Calculated properties

PET-MAD-S 1.6 (machine-learned potential) run on tetragonal Sn₂RhRuBa₂ [No. 115] finished: formation energy = -0.53 eV atom⁻¹
HSE06 hybrid DFT run on tetragonal Al₂TiInSb₄ [No. 82] finished: maximum local spin moment = 1.000 μ_B
DFT-LDA run on TlMgInCl6 [P312] finished: formation energy = -1.51 eV atom⁻¹
MACE-MPA-0 (machine-learned potential) run on tetragonal FeCoScGe₂ [No. 119] finished: softest optical mode frequency at q = 0 (negative if unstable) = 107.3 cm⁻¹